Simulation summary

| compound | space group | method | mass density [g/cm3] | E_compound − E_competing phases [meV per atom] | cohesive energy Ec [eV atom⁻¹] | D(EF) [per eV per atom] |
|---|---|---|---|---|---|---|
| cubic Lu4NiAu3Pb4 intermetallic | P-43m, cubic | r2SCAN | 12.42 | -22 | 4.29 | 0.24 |